Computed values

Calculations on AlAs$_{4}$Ga$_{2}$In (P$\bar{4}$m2) (-3.6% uniaxial strain along [100]) with PET-OMAD-S+D3(BJ) (machine-learned potential) yield a volume of 23 A^3/atom. Calculations on Al$_{2}$NP (P3m1) (+1.2% biaxial strain in the (10-10) plane) with DFT-PBEsol yield a length of lattice vector c of 5.846 Å, a calculated density of 2.709 g cm⁻³, an average distance from each atom to its closest neighbor of 2.030 Å, a smallest first-neighbour distance of nitrogen of 1.911 Å, a longest N–X distance (X = first-shell neighbor) of 2.068 Å and an out-of-plane strain normal to (10$\bar{1}$0) of -0.922 %.